Task: estimate the WC result for SnSi7 (R-3m) (on the lattice of GeSi7).
Answer: theoretical bandgap energy 0.0 eV

Task: estimate the HSE06+D3(BJ) result for monoclinic zirconium tantalum tin sulfide ZrTaSnS6 (Cm).
Answer: theoretical bandgap energy 0.0 eV

Q: What does HISS give for rhombohedral CuFe2IO6 (R3) (remark: not the ground state)?
A: The theoretical bandgap energy is 1.9 eV.

Q: What does HSE06+D3 give for monoclinic C6H6IP (P21/m)?
A: The theoretical bandgap energy is 3.6 eV.

Q: What does HSE06 give for RhNiCu3Al5 (P4mm) (-2% biaxial strain in the (100) plane)?
A: The theoretical bandgap energy is 0.0 eV.

Q: What does r2SCAN give for trigonal La-Fe-Sn compound La9Fe2Sn3 (P-3m1)?
A: The theoretical bandgap energy is 0.0 eV.

Task: estimate the HSE06 result for Au5Al (P4/mmm).
Answer: theoretical bandgap energy 0.0 eV

Q: What does HSE06 give for tetragonal sodium copper vanadium sulfide NaCu2VS4 (P-42m)?
A: The theoretical bandgap energy is 2.0 eV.